Computed values

crystal & system & method & remark & result \\
\hline
clean strained Si(001)-(2×1), ε$_{∥}$ = +1.5% & reaction C (adatom) + Si (top layer) → C (top layer) + Si (adatom) (incorporation of an adatom), A = 2.44 nm² per surface cell & r2SCAN+rVV10 & not checked against measurements; a bare dimer is flat rather than buckled in some state; on this stretched face a flat dimer may be lower & ΔE$_{inc}$ (negative if favourable) -0.84 eV \\
clean Ru(0001) & reaction [C4H7O]* + MoCl5 → Cl* + [C4H7O]MoCl4* at a full inhibitor layer of butanal (bound by butanal → C4H7O* + ½ H2; 3.8 per nm²), 10 Pa gas pressure, 1.57 nm² cell & transition-state theory on r2SCAN+rVV10 & not checked against measurements; from a constrained structure, not a true saddle; the rate leaves out the wait in a deeper state, so may be far too fast; the top may be a constrained point on the way into the layer; with estimated vibrations & log10 of the backward rate constant (s⁻¹) at 400 °C -2.3; log10 of the reactive sticking coefficient at 400 °C 0.0 \\
Si(111) surface with each topmost Si atom capped by a single OH & etch step (*Si)3Si(OH) + HCl(g) → (*Si)3SiCl + H2O(g) (HCl replacing OH), simulation cell of 1.15 nm² & r2SCAN+rVV10 & the saddle covers only a later part of the step & change in outward dipole moment per cell from the initial surface to the transition state -0.10 e Å; TS Hirshfeld charge (reacting Si atom) 0.15 e; TS Hirshfeld charge (reacting O atom) -0.17 e; TS Hirshfeld charge (reacting Cl atom) -0.17 e; TS Hirshfeld charge (reacting H atom) 0.16 e \\
CHNH$_{2}$(a) → CHNH(a) + H(a) on the Mo(321) facet & - & r2SCAN+rVV10//rev-vdW-DF2 & the same calculation in rev-vdW-DF2 missed its lab check & energy barrier for the surface reaction from the adsorbed initial state 0.79 eV \\
methylated a-SiO$_{2}$ (SiOCH model) with 2.8 Si-CH$_{3}$ and 1.4 OH per nm² & reaction C4H10O3P* + H2 → BuPO3H2 + H* at a full inhibitor layer of butylphosphonic acid (bound by BuPO3H2 + OH* → PC4H10O3* + H2O; 0.7 per nm²), A = 1.45 nm² per cell & rev-vdW-DF2//r2SCAN+rVV10 & r2SCAN+rVV10 missed its lab check on layers' densities and losses; one patch of a glass that a learned potential made; the slab may have a lower form & activation energy E$_{a}$ referenced to the adsorbed state 1.59 eV; saddle-point energy relative to the isolated reactants 1.50 eV; reaction energy to the adsorbed products, relative to the separated reactants 0.90 eV; overall reaction energy, separated reactants to separated products 1.48 eV; reaction energy for desorption of the gaseous product 0.58 eV \\
2H-AlN & silicon incorporated on the aluminum sublattice, charge state +1, C_3v symmetry & r²SCAN & - & ⟨d(Si–N)⟩ over 4 N neighbors of the defect Si 1.779 Å; total magnetic moment (spin contribution) 0 μ_B \\
Ru cluster with 4 atoms on Cu(111) & no reaction with the surface & r2SCAN+rVV10 & this method missed its lab check; its magnetic state differs between methods & energy of the heaped or upright form less the flat-lying form 1.75 eV \\
single molybdenum adatom on Ta(110) whose surface layer is a quarter Cu & - & transition-state theory on r2SCAN+rVV10 & not checked against measurements; the added element's arrangement is assumed & hopping rate per path in the easiest direction at 25 °C 2.4e-10 s⁻¹; hopping rate per path in the easiest direction at 100 °C 7.4e-06 s⁻¹; hopping rate per path in the easiest direction at 250 °C 0.97 s⁻¹; hopping rate per path in the easiest direction at 400 °C 670 s⁻¹ \\
V_O–F complex near the a-HfO$_{2}$/a-InGaZn$_{4}$O$_{7}$ interface & z = 0.2 Å into amorphous HfO$_{2}$, with z = 0 at interface 1 & HISS & one site in one model; shallow levels aren't counted & stable charge state across the a-InGaZn$_{4}$O$_{7}$ band gap 1 e \\
interstitial hydrogen impurity just beneath the (111) face of platinum & least strongly bound atom of the H adlayer (14.8 nm⁻², 7 per cell), lowest-energy site at a depth of 2.15 to 4.3 Å, other adatoms remaining on the surface & rev-vdW-DF2 & - & height h of H above the top atoms of the bare surface -2.84 Å; d$_{min}$(H–Pt) 1.81 Å; nearest-neighbor H–H distance between this atom and the rest of the layer 3.90 Å; Bader effective charge of H -0.02 e \\
a-HfO$_{2}$/a-InGaZnO$_{4}$ interface with a nearby oxygen vacancy & 1.5 Å into the amorphous HfO2 from interface 2, total charge 0, reaction: the O vacancy + H2 → 2 H on its cations & HISS + transition-state theory with a kT/h prefactor & one path at one site in one model; the reactants have a lower arrangement; not checked against measurements & log10 of the ZPE-corrected forward rate constant in s⁻¹ at 125 °C 7.0; log10 of the ZPE-corrected forward rate constant in s⁻¹ at 400 °C 9.7 \\
bare RuAl(110) & surface Al atom (bonded to 6 Ru and 2 Al, and to N and Si of the adsorbate; 0.2 Å above the adsorbate-free surface's top heavy atom) beside reacted SiH2(NMe2)2 (split into C4H12N2Si (on Al and Ru) and 2 × H (on Ru)), coverage 1.00 per nm² & PBEsol ΔSCF on r2SCAN+rVV10 geometries & its lab check passed, but had no case like this; its calibration, in a metal, may not carry over; other products may be lower & aluminum 2p3/2 electron binding energy below the Fermi level after calibration against a single experimental peak 72.29 eV \\
diffusion of the Co vacancy along the coincidence interface of Si-terminated CoSi2(111) with two sheets of graphene & cell matching 3:7, misorientation 10.9°, strain on graphene 0.1%/0.1% & r2SCAN+rVV10 & the same calculation in r2SCAN missed its lab check; an idealized interface & E$_{segr}$ vs the same defect in bulk CoSi$_{2}$ (<0 = bound) -0.41 eV \\
ZrO$_{2}$ in the tetragonal P42/nmc phase with 6.25% germanium substitution on the cation sublattice & fully relaxed Zr$_{30}$Ge$_{2}$O$_{64}$ supercell, one special quasi-random structure & r²SCAN & not checked against measurements & one third of the trace of the optical dielectric tensor 5.01 \\
amorphous InGaZnO4 & O atom (bonded to 1 In and 2 Ga; 3.46 Å from the defect) at an O vacancy holding one H (charge +1; as H on metal; the missing O was bonded to 2 Ga and 1 Zn; nearest metals Ga at 1.9 Å, Zn at 2.4 Å, Ga at 2.9 Å, Ga at 3.0 Å and In at 3.5 Å) & r²SCAN & not checked against measurements; a learned potential made the glass; without the cell's charged background, about 0.2 eV higher per unit of positive charge; with the core hole its sign may differ & initial-state ΔBE(O 1s) vs. the O mean in the defect-free film -0.24 eV; initial-state ΔBE(O 1s) vs. the same atom without the defect -0.04 eV \\
Ga-Zn-O in the amorphous phase (Ga:Zn at. ratio 1:5) & Zn atom (bonded to 4 O; 3.99 Å from the defect) at an O vacancy (charge +2; the missing O was bonded to 4 Zn; nearest metals Zn at 2.3 Å, Zn at 2.7 Å, Zn at 2.8 Å, Zn at 3.4 Å and Zn at 3.7 Å) & LAK on r2SCAN geometries & such values missed their lab check; a learned potential made the glass; the sign means little, as η is near 1 & C_Q(⁶⁷Zn) 17.2 MHz \\